Calculated properties

Calculations on a Ga atom (bonded to 5 O; to 4 O without the defect; 2.43 Å from the defect) at an O vacancy holding two H (charge +2; as one H on metal and a hydroxyl; the missing O was bonded to 2 Ga and 1 Zn; nearest metals Ga at 1.5 Å, Zn at 2.4 Å, Ga at 2.5 Å, Zn at 3.1 Å and Zn at 3.3 Å) in amorphous Ga-Zn mixed oxide with a molar Ga-to-Zn ratio of 1:1 with HSE06 on r²SCAN geometries (remark: such values missed their lab check; a learned potential made the glass) yield a ⁷¹Ga quadrupole coupling C_Q (eQV_zz/h) of -28.2 MHz. With r2SCAN, we obtain for the 108 O atoms in amorphous In-Ga mixed oxide with a molar In-to-Ga ratio of 1:2 (quenched structure 7, no defects) (remark: not checked against measurements; a learned potential made the glass) a mean O 1s core-level binding-energy shift in the initial-state approximation for the 17 sites bonded to 3 Ga, with respect to the mean of all O sites of 0.08 eV, an average initial-state O 1s binding energy shift of the 18 atoms bonded to 2 In and 1 Ga, relative to the average over all O atoms of -0.31 eV, an average initial-state O 1s binding energy shift of the 10 atoms bonded to 2 In and 2 Ga, relative to the average over all O atoms of 0.15 eV, an average initial-state O 1s binding energy shift of the 7 atoms bonded to 3 In and 1 Ga, relative to the average over all O atoms of 0.06 eV, an average initial-state O 1s binding energy shift of the 45 atoms bonded to 1 In and 2 Ga, relative to the average over all O atoms of 0.02 eV and an average initial-state O 1s binding energy shift of the 6 atoms bonded to 1 In and 3 Ga, relative to the average over all O atoms of 0.36 eV. Calculations on the gas-phase protonolysis TS for PtF6 + CH3OH → Pt(CH3O)F5 + HF (elementary step 1/2, S = 1 spin surface) with ωB97X-D3(BJ) yield a Pt–F distance (bond broken in the reaction) of 2.14 Å, a Pt-F Mayer bond order (bond broken by the reaction) of 0.30, a H–O distance (bond broken in the reaction) of 6.07 Å, a H-O Mayer bond order (bond broken by the reaction) of 0.00, a d(Pt–O) for the bond formed by the reaction of 5.14 Å and a MBO of the Pt–O bond that forms in the reaction of 0.00. Calculations on acetic acid adsorbed on hydroxylated α-Al2O3(1-102), with 4.1 terminal OH and 4.1 bridging OH per nm² (molecular adsorbate, areal density 0.82 nm⁻²) with RPBE-D3//r²SCAN+rVV10 (remark: not checked against measurements; a bond of the surface opens) yield an E_ads (negative for stable adsorption) of -1.50 eV.